Calculated properties

Within B2GP-PLYP-D3(BJ)//ωB97X-D3(BJ), the gas-phase dissociation WO2S → WOS + O (remark: not checked against measurements; a ground state's spin is unsure) is found to have a bond dissociation energy at 0 K of 6.60 eV.

aqueous-phase Si–F hydrolysis of Si(OH)3-F by H2O (pure water, 3 explicit water molecules added, via the associative pathway) was studied in r²SCAN-D4/SMD//B3LYP-D4 (remark: this method missed its lab check), where its effective activation Gibbs energy at 25 °C (maximum rise above the lowest preceding minimum, reactants included) equals 66.4 kJ mol⁻¹ and its log₁₀(k_TST/s⁻¹) per bond (pure H₂O, 25 °C) equals 1.2.

Adsorbed O* on the (111) facet of elemental rhodium (Rh) [Fm-3m] (unreconstructed vicinal (332) surface, close-packed B-type steps (triangular microfacet), terrace width 12.3 Å, one O atom per 8.0 Å of step length) was studied in GGA-PBEsol (remark: not checked against measurements), where its E_terrace − E_step (total energies at the most stable site of each kind, positive if the step is preferred) equals 0.18 eV, its change in step energy per unit length on moving O from the terrace to the step equals -23 meV/Å, its dilute-limit Boltzmann estimate of log10(best step site occupancy/best terrace site occupancy) at 25 °C equals 3.1, its dilute-limit Boltzmann estimate of log10(best step site occupancy/best terrace site occupancy) at 200 °C equals 2.0 and its dilute-limit Boltzmann estimate of log10(best step site occupancy/best terrace site occupancy) at 400 °C equals 1.4.

a free pair of neutral helium and iodine atoms (lowest-energy electronic solution found, head-on encounter, energy as E_CM) was studied in scalar-relativistic ωB97M-V (remark: not checked against measurements), where its turning-point distance for a collision energy of 1000 eV equals 0.290 Å and its turning-point distance for a collision energy of 3000 eV equals 0.1662 Å.